First-principles data

Within ωB97M-V//ωB97X-D3(BJ), gaseous MoO2ClI (name: chloroiododioxomolybdenum) (remark: not checked against measurements; includes a large, rough spin-orbit shift) is found to have an adiabatic ionization energy of 10.02 eV.

gaseous AsH(NEt2) (name: (diethylamido)hydridoarsenic) was studied in ωB97M-V//ωB97X-D3(BJ) (remark: not checked against measurements), where its adiabatic ionization energy equals 6.58 eV.

Within ωB97M-V//ωB97X-D3(BJ), gaseous CH3PO2OH (remark: not checked against measurements) is found to have an adiabatic ionization energy (the cation is rearranged) of 7.72 eV.

gaseous YCl(SH) (name: chloro(sulfanyl)yttrium) was studied in ωB97M-V//ωB97X-D3(BJ) (remark: not checked against measurements), where its adiabatic ionization energy equals 6.34 eV.